{"formula": "t-ZrO₂:Ga (P42/nmc) with 6.25% Ga on the cation sublattice and 1.56% charge-compensating V_O on the O sublattice", "case": "fully relaxed, single Zr₃₀Ga₂O₆₃ SQS", "xc": "GGA-PBEsol", "remark": "not checked against measurements", "average ion-clamped dielectric constant ε∞": 5.50}